{"formula": "a-InGaZnO₄ (low density, 5.24 g/cc)", "case": "O atom (bonded to 1 In, 1 Ga and 1 Zn; 3.51 Å from the defect) at interstitial H (charge +1; as a hydroxyl; nearest metals Zn at 2.4 Å, In at 2.6 Å, In at 2.9 Å, In at 3.1 Å and Ga at 3.2 Å)", "xc": "r2SCAN meta-GGA", "remark": "such values missed their lab check; a learned potential made the glass", "¹⁷O quadrupole coupling constant (C_Q) [MHz]": 5.59, "asymmetry parameter of the nuclear quadrupole interaction": 0.38}